formula & space group & case & functional & remark & result \\
\hline
Zn$_2$GeSiN$_4$ & I-4 & V$_\text{Ge}$ center & r²SCAN with HSE06 band edges & further charges may be stable & PL band width W(300 K) for electron capture by the 0 state 0.37 eV \\
SrSnV2O8 & C2/c & F on O's site, site 8f at 0.04 0.28 0.09 & r²SCAN with HSE06 band edges & - & emission FWHM at 300 K for hole capture in charge state 0 0.73 eV \\
As2SeS2 & P21/c & S vacancy, site 4e at 0.37 0.63 0.38 & r²SCAN+rVV10 with HSE06 band edges & further charges may be stable & PL band width W(300 K) for electron capture by the +2 state 0.29 eV \\
zinc hexafluorostannate (ZnSnF$_6$) & R-3 & V$_\text{F}$ center & r²SCAN with HSE06 band edges & - & emission FWHM at 300 K for hole capture in charge state 0 0.84 eV \\